Calculated properties

Calculations on free holes in CsNdO2 (P6_3/mmc, hexagonal) with r2SCAN + SOC yield a thermopower at 900 K for a doping level of 1e+18 cm⁻³ of 899 uV/K, a thermopower at 900 K for a doping level of 1e+19 cm⁻³ of 701 uV/K, a thermopower at 900 K for a doping level of 1e+20 cm⁻³ of 503 uV/K and a thermopower at 900 K for a doping level of 1e+21 cm⁻³ of 307 uV/K.
Calculations on holes in LiMoS2 (P-1) with r2SCAN + SOC (remark: The undoped crystal's own electrons and holes change the coefficient by 10 μV/K or more up to 10¹⁹ per cm³ at 900 K, and the second set's often at heavier doping and lower temperature too. Those values hang on the gap, and on giving electrons and holes the same relaxation time. r2SCAN usually makes a gap too narrow. HSE06 gives these bands a gap of 1.59 eV) yield a thermopower at 900 K for a doping level of 1e+18 cm⁻³ of 65 uV/K, a thermopower at 900 K for a doping level of 1e+19 cm⁻³ of 591 uV/K, a thermopower at 900 K for a doping level of 1e+20 cm⁻³ of 422 uV/K and a thermopower at 900 K for a doping level of 1e+21 cm⁻³ of 223 uV/K.
Calculations on free holes in layered perovskite Sr2Nb2O7 (Cmc2_1, orthorhombic) with HSE06 + SOC yield a thermopower at 900 K for a doping level of 1e+18 cm⁻³ of 809 uV/K, a thermopower at 900 K for a doping level of 1e+19 cm⁻³ of 611 uV/K, a thermopower at 900 K for a doping level of 1e+20 cm⁻³ of 413 uV/K and a thermopower at 900 K for a doping level of 1e+21 cm⁻³ of 220 uV/K.
With HSE06 + SOC, we obtain for free carriers (electrons) in CaIn2F8 (C2/m, monoclinic) a thermopower at 900 K for a doping level of 1e+18 cm⁻³ of -566 uV/K, a thermopower at 900 K for a doping level of 1e+19 cm⁻³ of -369 uV/K and a thermopower at 900 K for a doping level of 1e+20 cm⁻³ of -182 uV/K.
Calculations on free holes in Hg2SnSiAs4 (I-4, tetragonal) with r2SCAN + SOC (remark: The undoped crystal's own electrons and holes change the coefficient by 10 μV/K or more up to 10¹⁹ per cm³ at 300 K, up to 10²⁰ at 600 K and up to 10²⁰ at 900 K, and the second set's often at heavier doping and lower temperature too. Those values, of which some even have their sign reversed, hang on the gap, and on giving electrons and holes the same relaxation time. r2SCAN usually makes a gap too narrow) yield a thermopower at 900 K for a doping level of 1e+18 cm⁻³ of -32 uV/K, a thermopower at 900 K for a doping level of 1e+19 cm⁻³ of 21 uV/K, a thermopower at 900 K for a doping level of 1e+20 cm⁻³ of 214 uV/K and a thermopower at 900 K for a doping level of 1e+21 cm⁻³ of 114 uV/K.
Calculations on electrons in TlAs2O6 (P-31m) with r2SCAN + SOC yield a thermopower at 900 K for a doping level of 1e+18 cm⁻³ of -480 uV/K, a thermopower at 900 K for a doping level of 1e+19 cm⁻³ of -286 uV/K and a thermopower at 900 K for a doping level of 1e+20 cm⁻³ of -118 uV/K.
With r2SCAN + SOC, we obtain for holes in ZrP2O6F2 (P-3m1) a thermopower at 900 K for a doping level of 1e+18 cm⁻³ of 752 uV/K, a thermopower at 900 K for a doping level of 1e+19 cm⁻³ of 554 uV/K, a thermopower at 900 K for a doping level of 1e+20 cm⁻³ of 356 uV/K and a thermopower at 900 K for a doping level of 1e+21 cm⁻³ of 160 uV/K.
Calculations on holes in Ag2InGaTe2Se2 (C2) with r2SCAN + SOC (remark: The undoped crystal's own electrons and holes change the coefficient by 10 μV/K or more up to 10¹⁸ per cm³ at 600 K and up to 10¹⁹ at 900 K, and the second set's often at heavier doping and lower temperature too. Those values, of which some even have their sign reversed, hang on the gap, and on giving electrons and holes the same relaxation time. r2SCAN usually makes a gap too narrow. HSE06 gives these bands a gap of 0.99 eV) yield a thermopower at 900 K for a doping level of 1e+18 cm⁻³ of -70 uV/K, a thermopower at 900 K for a doping level of 1e+19 cm⁻³ of 428 uV/K, a thermopower at 900 K for a doping level of 1e+20 cm⁻³ of 275 uV/K and a thermopower at 900 K for a doping level of 1e+21 cm⁻³ of 119 uV/K.
Calculations on free carriers (electrons) in SrTiGe2O7 (C2, monoclinic) with r2SCAN + SOC (remark: The electrons are so heavy that they may hop rather than move in bands, which the calculation assumes) yield a thermopower at 900 K for a doping level of 1e+18 cm⁻³ of -821 uV/K, a thermopower at 900 K for a doping level of 1e+19 cm⁻³ of -623 uV/K, a thermopower at 900 K for a doping level of 1e+20 cm⁻³ of -424 uV/K and a thermopower at 900 K for a doping level of 1e+21 cm⁻³ of -222 uV/K.
With r2SCAN + SOC, we obtain for free holes in AgBiSCl2 (Cmcm, orthorhombic) (remark: The undoped crystal's own electrons and holes change the coefficient by 10 μV/K or more up to 10¹⁹ per cm³ at 900 K, and the second set's often at heavier doping and lower temperature too. Those values hang on the gap, and on giving electrons and holes the same relaxation time. r2SCAN usually makes a gap too narrow. HSE06 gives these bands a gap of 1.55 eV) a thermopower at 900 K for a doping level of 1e+18 cm⁻³ of 200 uV/K, a thermopower at 900 K for a doping level of 1e+19 cm⁻³ of 541 uV/K, a thermopower at 900 K for a doping level of 1e+20 cm⁻³ of 361 uV/K and a thermopower at 900 K for a doping level of 1e+21 cm⁻³ of 172 uV/K.
With HSE06 + SOC, we obtain for free holes in ordered Ba0.75Ca0.25O (Amm2, orthorhombic) a thermopower at 900 K for a doping level of 1e+18 cm⁻³ of 805 uV/K, a thermopower at 900 K for a doping level of 1e+19 cm⁻³ of 607 uV/K, a thermopower at 900 K for a doping level of 1e+20 cm⁻³ of 410 uV/K and a thermopower at 900 K for a doping level of 1e+21 cm⁻³ of 221 uV/K.
Calculations on free carriers (electrons) in Cu2MoTe4 (I-42m, tetragonal) with r2SCAN + SOC (remark: The undoped crystal's own electrons and holes change the coefficient by 10 μV/K or more up to 10¹⁹ per cm³ at 600 K and up to 10²⁰ at 900 K, and the second set's often at heavier doping and lower temperature too. Those values, of which some even have their sign reversed, hang on the gap, and on giving electrons and holes the same relaxation time. r2SCAN usually makes a gap too narrow. HSE06 gives these bands a gap of 0.71 eV) yield a thermopower at 900 K for a doping level of 1e+18 cm⁻³ of 134 uV/K, a thermopower at 900 K for a doping level of 1e+19 cm⁻³ of 61 uV/K, a thermopower at 900 K for a doping level of 1e+20 cm⁻³ of -295 uV/K and a thermopower at 900 K for a doping level of 1e+21 cm⁻³ of -190 uV/K.